Simulation summary

Compound  System  Functional  Remark  Result
α-cristobalite SiO2(101) with 4.9 single silanols per nm²  etch step (*CH2)(*O)2SiF + H(g) → (*O)2SiHF + *CH2• (H• breaking the Si-C back bond, from the Si side; CH2 in place of one of the site's O neighbours), 1.63 nm² cell  transition-state theory on ωB97M-V//r2SCAN+rVV10  r2SCAN+rVV10 missed its lab check on barriers; semilocal DFT tends to lower or remove radicals' barriers  log10(rate/s⁻¹) per free site, from the gas at 1 Torr and 25 °C -13.9; log10(rate/s⁻¹) per free site, from the gas at 1 Torr and 250 °C -5.9; log10(rate/s⁻¹) per free site, from the gas at 1 Torr and 600 °C -1.8
Si(100)-(2×1):Cl with one Cl on each dimer atom  etch step (*Ge)SiCl3 + Cl(g) → *Ge• + SiCl4(g) (Cl• breaking the last Si-Ge back bond, from the Si side; once the site has reacted with 2 Cl2; Ge in place of three of the site's Si neighbours), periodic surface cell, 1.18 nm² in area  transition-state theory on RPBE//r2SCAN+rVV10  r2SCAN+rVV10 missed its lab check on barriers; a lower path may exist; includes the strain of a crowded layer; semilocal DFT tends to lower or remove radicals' barriers; without the halogen atom's spin-orbit coupling  log10(rate/s⁻¹) per free site, from the gas at 1 Torr and 25 °C -0.3; log10(rate/s⁻¹) per free site, from the gas at 1 Torr and 250 °C 1.9; log10(rate/s⁻¹) per free site, from the gas at 1 Torr and 600 °C 3.1
otherwise H-passivated Si(001)-2×1 surface  reaction SiH3CH3(g) → SiH3* + CH3* (dissociative adsorption) at neighbouring atoms of two dimers in one row (bare Ge and bare Ge), slab model with a 2.36 nm² lateral cell  transition-state theory on r2SCAN+rVV10  this method missed its lab check on barriers  log10(rate/s⁻¹) per free site from the gas at 1 Torr, 400 °C -4.6; log10(rate/s⁻¹) per free site from the gas at 1 Torr, 600 °C -3.1; log10(rate/s⁻¹) per free site from the gas at 1 Torr, 800 °C -2.2; log10(rate/s⁻¹) per free site from the gas at 1 Torr, 1000 °C -1.5; log10 k (s⁻¹) for barrier crossing from the adsorbed state, 400 °C 3.2; log10 k (s⁻¹) for barrier crossing from the adsorbed state, 600 °C 5.2
H-terminated Ge(100)-(2×1) (one H per dimer atom)  etch step (*Ge)2(*GeH)GeH + CF2(g) → (*Ge)(*GeH)GeH-CF2-*Ge (CF2 inserting into the Ge-Ge back bond), simulation box with 1.28 nm² in-plane area  transition-state theory on rev-vdW-DF2//r2SCAN+rVV10  r2SCAN+rVV10 missed its lab check on barriers  log10(r/s⁻¹) for barrier crossing per vacant site from the gas at 1 Torr and 25 °C -3.1; log10(r/s⁻¹) for barrier crossing per vacant site from the gas at 1 Torr and 250 °C -1.4; log10(r/s⁻¹) for barrier crossing per vacant site from the gas at 1 Torr and 600 °C -0.3; log₁₀ of the surface reaction rate constant k (s⁻¹) from the adsorbed state at 25 °C 5.1; log₁₀ of the surface reaction rate constant k (s⁻¹) from the adsorbed state at 250 °C 7.6